| Crystal | Symmetry | System | Method | Remark | Result |
|---|---|---|---|---|---|
| InGa3AsSb3 | R3m | (11-20) surface, 4.3 Å film | HISS | doubtful: this k-mesh is coarse for a metal | conduction band minimum below the vacuum level 3.67 eV |
| Mg2ZnO3 | Cmmm | neutral Mg vacancy (site 3 of 3), 48-atom cell, from the pure elements | MACE-MPA-0 (machine-learned potential) | - | formation energy 5.02 eV |
| Ca₂CoTeO₆ | P2₁/c, no. 14 | (010) facet, 5.6 Å film | SevenNet-0 (machine-learned potential) | - | specific surface energy 0.96 J/m2 |
| CaCuAl | Pnma, no. 62 | (100) facet, 7.0 Å film | DFT (r2SCAN) | doubtful | near-Fermi-level density of states (DOS, window half-width ≈ 0.2 eV) 0.407 states/eV per atom |